DFT results

| formula | case | method | distance from the Ru atom to its nearest neighbour, Te (charge 0) [Å] | displacement of the Ru atom from the lattice site (charge 0) [Å] | distance from the Ru atom to its nearest neighbour, Ge (charge -3) [Å] | displacement of the Ru atom from the lattice site (charge -3) [Å] | distance from the Ru atom to its nearest neighbour, Ge (charge -4) [Å] | displacement of the Ru atom from the lattice site (charge -4) [Å] |
|---|---|---|---|---|---|---|---|---|
| alpha-GeTe | ruthenium incorporated on the germanium sublattice | r²SCAN+rVV10 | 2.65 | 0.21 | 2.44 | 3.07 | 2.42 | 2.88 |